Within GFN1-xTB (tight binding), Ta substituting for Mo (site 3 of 3) in a sheet of W2Mo3Se10 (16.7% Ta) is found to have a theoretical width of the largest electronic gap close to E_F of 1.497 eV and a theoretical electronic gap between occupied and empty levels of 0.000 eV.

Within optB88-vdW, the (100) surface of LaPtPdAl2 in P4/nmm (4.4 Å film) (remark: doubtful: it includes the strain energy of another functional's geometry) is found to have a surface energy per unit area of 1.35 J/m^2.

the (100) orthorhombic RuIr₅ surface in #65 (thickness t = 5.7 Å) was studied in LDA, where its electronic DOS in a window of about ±0.2 eV centered on the Fermi energy equals 1.176 states/eV per atom.

Within r2SCAN+rVV10, O_N (site 2 of 2) in rhombohedral Hf₅N₄ in #166 (1 out of 16) is found to have an electronic DOS in a window of about ±0.4 eV centered on the Fermi energy of 0.396 states/eV per atom.

Within PBEsol, the (100) surface of Sr4Sb2N in I4/mmm (10.0 Å film) is found to have an electronic DOS in a window of about ±0.2 eV centered on the Fermi energy of 1.077 states/eV per atom.

the (110) monoclinic Pt₄NiCu₅ surface in #12 (thickness t = 10.9 Å) was studied in PBEsol, where its surface energy per unit area equals 2.28 J/m^2.

Within rVV10, an ultrathin sheet of monoclinic CaCdI₄ in #12 (1L nanosheet) is found to have a reciprocal of the direction-averaged inverse hole effective mass of 0.807 m0.

cubic Hf₃ZrO in #221 was studied in r2SCAN+rVV10, where its E_form equals -1.15 eV per atom.

tetragonal Ag₁₂In₂Sn in #87 was studied in PBEsol, where its volume equals 17.6 A^3/atom.

A thin (100)-oriented layer of Rh₂InSn (~9 Å thick ({110} of the parent cubic lattice), outermost In replaced by Fe) was studied in r²SCAN, where its electronic DOS in a window of about ±0.2 eV centered on the Fermi energy equals 0.565 states/eV per atom, its spin polarization near E_F equals -32.49 % and its highest spin magnetic moment among all atomic sites equals 3.455 Bohr magnetons.

the (010) monoclinic Sc₃SiTe₂ surface in #12 (thickness t = 6.0 Å) was studied in PBEsol, where its surface energy per unit area equals 1.49 J/m^2.

An ultrathin sheet of tetragonal antiperovskite Li₂HOCl (1L nanosheet) was studied in HSE06+D3(BJ), where its theoretical smallest direct gap equals 4.866 eV.